oxygen vacancy near the a-HfO2/a-SiO2 interface, interface 1, depth 0.3 Å into a-HfO2, CN(Hf) = 1, CN(Si) = 1 / TASK (remark: one site in one model; a metastable level in HSE06; a lower structure may be missing; the same calculation in HSE06 missed its lab check) / transition level above valence band of amorphous HfO2 (+2/+1) 3.81 eV